Relaxed structures from a DFT study of Na on Ca's site next to Na on Ca's site in CaF2 (Fm-3m)

They can include metastable forms and reference structures, such as a clean host or a free molecule. Learned potentials proposed many of the starting structures, and made any amorphous part.

A periodic cell (Ca38F80Na2, net moment 2 μB), relaxed in r2SCAN:
120
Lattice="-5.4383 8.1575 8.1575 -8.1575 8.1575 -5.4383 -8.1575 -5.4383 8.1575" pbc="T T T"
F -6.735 6.75 -4.036
F -6.828 4.081 -1.379
F -4.14 4.126 -1.4
F -9.524 9.545 -1.443
F -9.522 6.808 -1.339
F -6.815 6.802 -1.337
Ca -8.135 2.728 -0.008
Ca -10.884 5.425 -0.004
Ca -5.435 5.432 0.006
Ca -8.16 8.16 -0.005
Ca -10.882 10.879 0.012
Na -2.787 2.99 0.086
F -6.821 4.064 1.345
F -12.246 6.786 1.348
F -6.811 6.8 1.345
F -9.515 9.512 1.337
F -3.95 1.347 1.377
F -6.753 1.357 1.352
F -12.28 4.08 1.369
F -9.544 4.063 1.351
F -4.145 4.171 1.431
F -9.525 6.793 1.352
F -12.238 9.496 1.364
F -12.237 12.191 1.37
Na -13.527 16.044 2.635
Ca -8.149 0.012 2.725
Ca -2.721 -0.047 2.728
Ca -10.898 2.709 2.729
Ca -5.392 2.721 2.703
Ca -8.166 5.401 2.685
Ca -13.642 5.451 2.659
Ca -10.889 8.147 2.703
Ca -13.607 10.863 2.717
F -17.101 4.076 3.954
F -9.545 6.743 4.043
F -6.798 6.756 4.007
F -6.797 -1.357 4.086
F -4.079 -1.363 4.074
F -4.068 1.346 4.09
F -12.205 1.356 4.1
F -9.506 1.351 4.083
F -6.785 1.361 4.071
F -15.116 4.067 4.107
F -12.408 4.075 4.082
F -9.585 4.064 4.078
F -6.817 4.06 4.063
F -4.067 4.068 4.102
F -14.923 6.776 4.1
F -12.239 6.788 4.064
F -14.952 9.494 4.091
F -12.228 9.519 4.08
F -9.522 9.485 4.073
F -14.952 12.223 4.07
F -12.239 12.224 4.066
F -15.002 14.942 4.102
Ca -8.169 8.015 5.33
Ca -8.154 -2.673 5.431
Ca -5.44 0.015 5.433
Ca -8.162 2.715 5.438
Ca -10.918 5.425 5.441
Ca -5.428 5.419 5.435
Ca -13.553 8.17 5.437
Ca -16.31 10.88 5.441
Ca -10.868 10.948 5.397
Ca -13.606 13.618 5.411
Ca -10.865 -0.023 5.467
Ca -13.604 2.647 5.481
Ca -16.303 5.58 5.548
F -6.828 6.761 6.701
F -6.925 -4.067 6.782
F -9.469 -1.348 6.777
F -6.786 -1.34 6.794
F -12.233 1.371 6.813
F -9.52 1.372 6.809
F -6.808 1.352 6.799
F -14.95 4.11 6.805
F -12.243 4.076 6.798
F -9.519 4.101 6.788
F -6.797 4.06 6.792
F -12.232 6.807 6.815
F -9.548 6.818 6.779
F -14.926 6.852 6.835
F -17.655 9.535 6.816
F -14.886 9.531 6.801
F -12.063 9.52 6.797
F -9.355 9.528 6.771
F -17.686 12.234 6.807
F -14.965 12.244 6.795
F -17.673 6.839 6.871
F -7.37 9.518 6.925
Ca -8.132 5.456 8.144
Ca -8.182 -0.018 8.173
Ca -10.864 2.731 8.161
Ca -13.582 5.448 8.176
Ca -10.83 8.144 8.219
Ca -16.305 8.194 8.193
Ca -19.079 10.874 8.175
F -20.326 9.424 9.448
F -12.234 1.404 9.508
F -9.517 1.377 9.524
F -14.956 4.082 9.542
F -12.234 4.099 9.514
F -9.506 4.085 9.518
F -17.66 6.795 9.533
F -14.946 6.802 9.526
F -12.225 6.809 9.53
F -9.528 6.777 9.523
F -17.65 9.531 9.533
F -14.928 9.531 9.527
F -9.486 -1.324 9.615
Ca -10.885 0.019 10.882
Ca -13.589 2.716 10.867
Ca -16.311 5.435 10.884
Ca -10.874 5.423 10.884
Ca -19.037 8.163 10.873
F -12.246 1.37 12.215
F -12.246 4.091 12.226
F -17.657 6.793 12.216
F -14.949 6.787 12.218
F -14.947 4.049 12.322

A periodic cell (Ca38F80Na2, charge -1, net moment 1 μB), relaxed in r2SCAN:
120
Lattice="-5.4383 8.1575 8.1575 -8.1575 8.1575 -5.4383 -8.1575 -5.4383 8.1575" pbc="T T T"
F -6.734 6.732 -4.028
F -9.512 9.514 -1.573
F -6.829 4.085 -1.359
F -4.143 4.145 -1.41
F -9.532 6.808 -1.329
F -6.809 6.811 -1.345
Ca -8.165 2.73 -0.006
Na -2.855 2.859 -0.001
Ca -10.882 5.431 0
Ca -5.432 5.439 -0.004
Ca -8.156 8.153 -0.017
Ca -10.875 10.879 -0.023
F -1.356 1.361 1.004
F -9.513 9.513 1.276
F -4.11 1.329 1.406
F -6.814 1.374 1.356
F -12.221 4.065 1.364
F -9.522 4.081 1.361
F -6.825 4.083 1.357
F -4.143 4.151 1.407
F -12.228 6.784 1.352
F -9.513 6.797 1.373
F -6.803 6.811 1.355
F -12.226 9.5 1.367
F -12.232 12.195 1.362
Ca -8.152 0.007 2.719
Ca -2.759 -0.039 2.665
Ca -10.869 2.709 2.725
Ca -5.414 2.728 2.701
Ca -13.613 5.4 2.721
Ca -8.15 5.436 2.72
Ca -10.877 8.145 2.713
Ca -13.593 10.863 2.724
F -9.507 9.499 4.021
F -6.792 -1.354 4.095
F -4.084 -1.365 4.063
F -4.062 1.348 4.101
F -12.205 1.354 4.078
F -9.496 1.355 4.083
F -6.782 1.361 4.076
F -14.919 4.115 4.145
F -12.215 4.065 4.079
F -9.507 4.076 4.08
F -6.79 4.084 4.08
F -4.068 4.076 4.097
F -14.925 6.823 4.063
F -12.228 6.785 4.075
F -9.522 6.788 4.095
F -6.812 6.809 4.057
F -14.961 9.515 4.082
F -12.226 9.498 4.08
F -14.953 12.216 4.077
F -12.237 12.203 4.077
F -14.994 14.921 4.131
Ca -5.428 0.005 5.444
Ca -13.613 2.713 5.424
Ca -8.147 2.719 5.442
Ca -10.885 5.43 5.444
Ca -16.274 5.482 5.389
Ca -13.588 8.166 5.433
Ca -16.326 10.877 5.435
Ca -13.596 13.612 5.42
Ca -8.118 -2.68 5.493
Ca -10.876 -0.017 5.457
Ca -5.434 5.452 5.458
Ca -8.198 8.114 5.488
Ca -10.859 10.883 5.453
F -9.479 -1.325 6.746
F -6.835 6.762 6.746
F -9.554 9.481 6.732
F -6.767 -4.049 6.752
F -6.766 -1.337 6.814
F -12.235 1.393 6.8
F -9.519 1.38 6.8
F -6.797 1.354 6.796
F -12.246 4.097 6.797
F -9.511 4.081 6.795
F -6.788 4.059 6.804
F -17.661 6.787 6.82
F -14.951 6.808 6.782
F -12.244 6.811 6.802
F -9.548 6.773 6.814
F -17.682 9.512 6.797
F -14.966 9.52 6.797
F -12.258 9.531 6.798
F -17.691 12.234 6.801
F -14.976 12.241 6.794
F -14.965 4.097 6.856
Ca -8.189 -0.017 8.158
Ca -10.88 2.733 8.153
Ca -13.596 5.451 8.164
Ca -8.126 5.455 8.158
Ca -16.323 8.16 8.157
Ca -10.86 8.196 8.156
Ca -19.058 10.868 8.176
F -12.241 1.401 9.515
F -9.527 1.38 9.512
F -12.247 4.096 9.51
F -9.518 4.084 9.519
F -17.67 6.785 9.522
F -14.96 6.799 9.504
F -12.245 6.812 9.525
F -9.549 6.776 9.501
F -20.33 9.445 9.469
F -17.648 9.512 9.52
F -14.95 9.515 9.516
F -9.48 -1.323 9.569
F -14.96 4.083 9.601
Ca -10.881 -0.014 10.857
Ca -13.597 2.717 10.9
Ca -16.317 5.443 10.894
Ca -10.887 5.433 10.872
Ca -19.041 8.157 10.881
Na -21.618 10.737 10.878
F -12.247 1.362 12.218
F -12.253 4.09 12.214
F -17.664 6.785 12.222
F -14.94 6.788 12.206
F -14.961 4.081 12.45
F -14.959 4.078 15.31
